gas-phase ligand exchange Pt(CH3)2(cod) + SiH2Cl2 → Pt(CH3)(cod)Cl + SiH2ClCH3, cod: 1,5-cyclooctadiene | ωB97M-V//ωB97X-D3(BJ) (remark: not checked against measurements) | enthalpy of reaction at 298 K: -34.5 kJ/mol | Gibbs free energy of the products relative to the reactants at 100 °C and 1 bar: -38.4 kJ/mol | Gibbs free energy of the products relative to the reactants at 200 °C and 1 bar: -39.3 kJ/mol | Gibbs free energy of the products relative to the reactants at 300 °C and 1 bar: -40.1 kJ/mol | Gibbs free energy of the products relative to the reactants at 400 °C and 1 bar: -40.9 kJ/mol
bare Ru(0001), reaction MoO2Cl2 → MoO2Cl* + Cl* at a full inhibitor layer of aniline (bound by aniline → C6H6N* + ½ H2; 1.9 per nm²), less one molecule per cell,, 1.57 nm² cell, gas at 10 Pa | transition-state theory on r2SCAN+rVV10 (remark: not checked against measurements; an upper limit; with estimated vibrations) | log10 of the reaction probability at 400 °C: 0.0
Cd-substituted perovskite SrTiO₃ (1 Cd on Sr sites per 8 formula units), fully relaxed, space group C2 | r2SCAN+rVV10 (remark: not checked against measurements) | O-projected weight of the valence band edge: 0.97 | Ti weight at the conduction band minimum (CBM): 0.93
bare (0001)-oriented cobalt surface, ordered monolayer of the thiol C12H23F3S (R-SH → RS* + ½ H2, R = 12,12,12-trifluorododecyl), 3.81 × 10¹⁴ molecules/cm², 1 per cell | rev-vdW-DF2 (remark: this kind of calculation missed its lab check; such tilts were far too large) | θ_tilt of the chains (vs surface normal): 47 deg
decomposition of surface-bound BH₃ to surface-bound BH₂ and H on Ir(111) with 7.8 coadsorbed F atoms per nm², 1.03 nm² surface supercell | harmonic transition-state theory on rev-vdW-DF2 (remark: this method missed its lab check on clean surfaces' barriers; no saddle was found on the path) | decadic logarithm of the forward rate coefficient in s⁻¹ at 200 °C: 10.8 | decadic logarithm of the forward rate coefficient in s⁻¹ at 300 °C: 11.4 | decadic logarithm of the forward rate coefficient in s⁻¹ at 400 °C: 11.8 | log10 of the site-normalized backward rate constant in s⁻¹ at unit coverages, 300 °C: 12.5
gaseous Al(C5Me5)Me⁻, singlet, rearranged, anion of: methyl(pentamethylcyclopentadienyl)aluminium | ωB97X-D3(BJ) | smallest Al–C separation: 2.060 Å
Zn dopant at the fcc-Cu Σ17[001](410) STGB, 0.79 nm² per solute atom | DFT-r2SCAN (remark: only its sign was checked against measurements) | free-surface minus interface segregation energy per solute atom (Rice-Wang, negative = embrittling), with the solute at its as-cleaved surface site: -0.08 eV | areal change in separation energy caused by the solute, with no solute rearrangement to other sites on the fracture surface: -0.02 J m-2
4H-SiC(0001):OH (1 OH per top Si), band of the Si-O stretch of OH bonded to Si (mixed with the motion of the slab's own bonds; the higher in wavenumber of 2 such; one mode per cell), 1.0 nm² supercell | rev-vdW-DF2 (remark: an idealized termination) | harmonic normal-mode frequency: 910 cm⁻¹
N vacancy in an O-enriched stack of amorphous SiO₂ between TaN(001) electrodes, 4.0 extra O per nm², outermost electrode layer at interface 1, site coordinated by 5 Ta, 8.0×10¹³ cm⁻² | DFT-HSE06 (remark: one site in one model; only its sign was checked against measurements) | change in the barrier to electrons at the gate electrode (positive when the effective work function goes up): -0.04 eV
aqueous cleavage of the Hf-O bond of Hf(OH)3-OAl(OH)2(H2O) (a cluster model of doped or mixed HfO2) by H3PO4, 3 extra explicit H2O, [etchant] = 1 M, incoming ligand coordinates to the metal first | ωB97M-V/SMD//B3LYP-D4 (remark: this method missed its lab check; no saddle was found, so a constrained structure stands in for it; in ωB97M-V/SMD it lies below a neighboring minimum, so is no barrier from that side; includes the metal's uptake of water; the metal may hold too few waters; forms with a further bridge, which can be much lower, were left out) | Gibbs free energy of the first transition state (Hf-O bond formation) relative to the separated reactants at 25 °C: -39.8 kJ/mol
CH₄ adsorbed on a β-Si₃N₄(0001) surface terminated with 6.0 OH nm⁻² and 6.0 NH nm⁻², adsorbed without dissociation, 0.67/nm² | r2SCAN+rVV10 (remark: not checked against measurements; the surface is metastable, as it has a lower form) | adsorption energy E_ads (negative = exothermic): -0.17 eV
In adsorbed on free-standing single-layer 2H-MoSe₂ | dielectric-dependent range-separated hybrid r2SCAN | charge state with the lowest formation energy at midgap EF: 1 e | largest stable q (signed): 1 e | lowest stable charge state: 0.00 e